Computed values

WC predicts that hexagonal Al1 Ba1 Ga1 O4 [P6$_{3}$] (remark: doubtful: it includes the strain energy of another functional's geometry) has an E$_{mix}$ (ref. BaAl$_{2}$O$_{4}$ and BaGa$_{2}$O$_{4}$, both P6322) of 3.111 meV atom⁻¹. SevenNet-0+D3(BJ) (machine-learned potential) gives Ba2Al3GaO8 [P3] (remark: doubtful: the cell and its end members may not have kept one structure) an E$_{mix}$ (ref. BaAl$_{2}$O$_{4}$ and BaGa$_{2}$O$_{4}$, both P6322) of 1.461 meV atom⁻¹.